Simulation summary

Crystal; Space group; Theory; Remark; Highest optical phonon frequency at Γ [cm⁻¹]
tetragonal CsKPdH₄; I4̄m2; PET-MAD-S 1.6 (machine-learned potential); without LO-TO splitting; 1912
rhombohedral VMoF₆; R3̄; PET-OMat-S (machine-learned potential); without LO-TO splitting; 589
NaHgSe; C2/m; PBEsol; "doubtful: it relaxed to a cell whose proportions differ from the given one's by over 8%; without LO-TO splitting"; 227
monoclinic Bi₂In₂Sb₂Te₉; C2/m; rVV10; without LO-TO splitting; 145
monoclinic Ni₃Sb₂As₂; P2₁/c; PBEsol; without LO-TO splitting; 264
rhombohedral Ca₂LaN₂; R3̄m; PET-OMAD-S (machine-learned potential); without LO-TO splitting; 476
tetragonal MgZr₂Pt; P4mm; PBEsol; without LO-TO splitting; 285
MgCu5; C2/m; PBEsol; without LO-TO splitting; 327
rhombohedral Ge₅S₂Se₂Te; R3m; PET-OMat-S (machine-learned potential); without LO-TO splitting; 259
rhombohedral Au₂AgZn; R3̄m; PBEsol; without LO-TO splitting; 201
monoclinic Ga₇Al₃; C2/m; PET-OMAD-S (machine-learned potential); "doubtful: it relaxed to a cell whose proportions differ from the given one's by over 8%; without LO-TO splitting"; 210
MnAl5; P-62m; PBEsol; without LO-TO splitting; 420
NbRu6Al5; Immm; MACE-MPA-0 (machine-learned potential); without LO-TO splitting; 322
HfAsP; P4/nmm; SevenNet-l3i5 (machine-learned potential); without LO-TO splitting; 302
orthorhombic Sr₃MgIn; Cmcm; PBEsol; without LO-TO splitting; 165
trigonal MgCd₂SSe₂; P3m1; PBEsol; without LO-TO splitting; 275
orthorhombic Y₆RuRh₅; Cmmm; PBEsol; without LO-TO splitting; 226
tetragonal Co₃PtNi₂; I4₁/amd; PBEsol; without LO-TO splitting; 274
orthorhombic CsAu₂P; Cmcm; MACE-MPA-0 (machine-learned potential); without LO-TO splitting; 358
monoclinic B₄PAs₂Sb; Cm; PBEsol; without LO-TO splitting; 761
monoclinic Ca₃Au₄Ge₂; C2/m; PET-OMAD-S (machine-learned potential); without LO-TO splitting; 221
trigonal Cs₂PbCl₆ (cesium hexachloroplumbate(IV)); P3̄m1; PBEsol; without LO-TO splitting; 261
rhombohedral Rh₄NiSi₂; R3̄m; PET-OMat-S (machine-learned potential); without LO-TO splitting; 316
trigonal Ca₂Ag₆Zn; P3̄m1; PET-MAD-S 1.6 (machine-learned potential); without LO-TO splitting; 196
monoclinic NbWS₃Se; Pm; rVV10; without LO-TO splitting; 373
orthorhombic TaVB₃; Cmcm; PBEsol; without LO-TO splitting; 855
MnFeNiGa; F-43m; PBEsol; without LO-TO splitting; 262
tetragonal Nb₃Ni₂; I4/mmm; PBEsol; without LO-TO splitting; 236
trigonal Ca₂TeCl₂; P3̄m1; PBEsol; without LO-TO splitting; 225
tetragonal Ti₅ZnGa₂; I4/mmm; MACE-MPA-0 (machine-learned potential); without LO-TO splitting; 223
MgCdZn3Te5; Imm2; PET-MAD-S 1.6 (machine-learned potential); without LO-TO splitting; 295
trigonal PdAuSb₂; P3̄m1; LDA+SOC; without LO-TO splitting; 191